We ran rev-vdW-DF2 on subsurface interstitial N under the Al-terminated θ-CuAl2(001) surface (the most weakly bound atom of an adsorbed layer of 9.6 N atoms/nm² (7 per cell), with the others left on the surface, most stable site up to 2.15 Å deep) (remark: the layer reconstructs the surface, and other reconstructions may be lower; a whole plane shifted sideways, so it may depend on the slab's size; metastable, as a structure with another adatom moved lies lower) and found that its largest shift in a host atom's position caused by all nitrogen atoms in the cell is 1.59 angstrom and its host-lattice strain energy per cell due to all N atoms is 3.57 eV. We ran rev-vdW-DF2 on the H in-diffusion saddle point at the (110)-oriented Rh surface (1.6 × 10¹⁴ H atoms/cm², between the preferred subsurface site in the top 2.15 Å and the preferred site 2.15–4.3 Å deep) and found that its maximum host-atom displacement Δr_max is 0.14 angstrom and its host strain energy E_strain is 0.30 eV. We ran rev-vdW-DF2 on F adsorbed on Si-terminated CoSi2(111) (fluorine coverage of 2.0 nm⁻², most stable position) and found that its maximum host-atom displacement Δr_max is 0.07 angstrom and its host strain energy E_strain is 0.09 eV. We ran rev-vdW-DF2 on subsurface interstitial N under the Ir(111) surface (the most weakly bound atom of an adsorbed layer of 10.3 N atoms/nm² (6 per cell), with the others left on the surface, most stable site 2.15 to 4.3 Å deep) and found that its largest shift in a host atom's position caused by all nitrogen atoms in the cell is 0.45 angstrom and its host-lattice strain energy per cell due to all N atoms is 3.05 eV. We ran rev-vdW-DF2 on subsurface interstitial H under the Si-terminated MnP-type RhSi(011) surface (axes b < a < c, 1.3 H atoms/nm², most stable site up to 2.15 Å deep) and found that its maximum host-atom displacement Δr_max is 0.11 angstrom and its host strain energy E_strain is 0.12 eV. When interstitial nitrogen just below the Ni/Si-terminated (111) surface of NiSi (axes b < a < c, the most weakly bound atom of an adsorbed layer of 5.2 N atoms/nm² (4 per cell), with the others left on the surface, most stable site up to 2.15 Å deep) is calculated with rev-vdW-DF2 (remark: the layer reconstructs the surface, and other reconstructions may be lower), the largest shift in a host atom's position caused by all nitrogen atoms in the cell is 1.55 angstrom and the host-lattice strain energy per cell due to all N atoms is 2.74 eV. When subsurface interstitial O under the ferromagnetic Ni(111) surface (2.1 O atoms/nm², lowest-energy site within 2.15 Å below the surface) is calculated with rev-vdW-DF2, the maximum host-atom displacement Δr_max is 0.30 angstrom and the host strain energy E_strain is 0.96 eV. When an adsorbed F atom on the Cu(111) surface (fluorine coverage of 2.0 nm⁻², most stable position) is calculated with rev-vdW-DF2, the maximum host-atom displacement Δr_max is 0.08 angstrom and the host strain energy E_strain is 0.08 eV.